| formula | symmetry | theory | theoretical electronic band gap Eg with SOC included [eV] | measured |
|---|---|---|---|---|
| TaTeS | P21/m | DFT-HSE06 | 0.00 | - |
| WPt6Au | P4/mmm | DFT-r2SCAN | 0.00 | - |
| Mg2PdPt5 | Pbam | DFT-r2SCAN | 0.00 | - |
| CrRh12Ir3 | P4/mmm | DFT-r2SCAN | 0.00 | - |
| LaSbOTe2 | P4/nmm | DFT-HSE06 | 0.00 | - |
| TaRu6In5 | Cmmm | DFT-r2SCAN | 0.00 | - |
| La7RuPt4 | Cm | DFT-r2SCAN | 0.00 | - |
| CoRu2Ir9 | P4/mmm | DFT-r2SCAN | 0.00 | - |
| Ni6AuZn5 | P2/m | DFT-r2SCAN | 0.00 | - |
| CsK2YbCr2O8 | Cm | r²SCAN+U | 0.00 | - |
| CaFeSn3 | I4mm | DFT-r2SCAN | 0.00 | - |
| Sc6SbSe5 | C2/m | DFT-r2SCAN | 0.00 | - |
| La3BiPN | P21/m | DFT-HSE06 | 0.00 | - |
| Ag2ZnSn | P4/mmm | DFT-r2SCAN | 0.00 | - |
| Ba4CaPa3O12 | Im-3m | DFT-r2SCAN | 0.00 | - |
| TaNb12Au3 | Pmmm | DFT-r2SCAN | 0.00 | - |
| Rh5Pt12Ag | C2/m | DFT-r2SCAN | 0.00 | - |
| Ba2Sr2Au | P4/mmm | DFT-r2SCAN | 0.00 | - |
| WMnCo2 | Fm-3m | DFT-r2SCAN | 0.00 | - |
| Ta3NbSn | C2/c | DFT-r2SCAN | 0.00 | - |
| La6Ir2PtAu3 | C2/m | DFT-r2SCAN | 0.00 | - |
| Ir3Ge2P2 | P21/c | DFT-HSE06 | 0.00 | - |
| Cu2SiTe3 | Imm2 | DFT-HSE06 | 0.00 | - |
| Y3Mg3PtCuAg | P-6 | DFT-r2SCAN | 0.00 | - |
| SrYAu2Ga4 | Amm2 | DFT-r2SCAN | 0.00 | - |
| C15 LaOs2 | Fd-3m | DFT-r2SCAN | 0.00 | band gap = 0 eV (C15, a metal, no gap) |
| RbHgI6 | C2/m | r²SCAN+rVV10 | 0.00 | - |
| Au6AlBi | P4/mmm | DFT-HSE06 | 0.00 | - |
| Ba3Au3P2 | Cmcm | DFT-HSE06 | 0.00 | - |
| Sr2AgAu4Sb3 | P-4m2 | r²SCAN+rVV10 | 0.00 | - |
| W2Mn3Si | R-3m | DFT-r2SCAN | 0.00 | - |
| LaYBiTe | R3m | r²SCAN+rVV10 | 0.00 | - |